At the LAK on r2SCAN geometries level, an O atom (neighbours Zn at 1.87 Å (which has 4 O), In at 2.05 Å (4 O), In at 2.10 Å (3 O); 2.97 Å from the defect) at an O vacancy holding one H (charge 0; as H on metal; the missing O was bonded to 1 In, 1 Ga and 2 Zn; nearest metals Ga at 1.9 Å, Zn at 2.0 Å, In at 2.2 Å, Zn at 2.7 Å and Ga at 3.5 Å) in a-InGaZnO4 (low density, 5.53 g/cc) (remark: a learned potential made the glass; it may ionize in a larger cell; this form is never the stable one in HSE06) shows a net s spin on the atom (in its PAW sphere) of 0.006 electrons and a net p spin on the atom (in its PAW sphere) of 0.051 electrons.